Computed values

Q: What does r²SCAN+D3(BJ) give for Sr2OS (R-3m) (remark: doubtful: it includes the strain energy of another functional's geometry)?
A: The formation enthalpy is -2.7 eV per atom.

Task: estimate the HSE06 hybrid DFT result for CGeSi6 (#8).
Answer: formation enthalpy 0.2 eV per atom